Simulation summary

BiO12Sc6 (R-3) was studied in DFT (r2SCAN), where its per-atom electron population of the occupied O(2p) states equals 4.9 and its oxygen 2p band centre (filled states only, Fermi level at zero) equals -1.81 eV.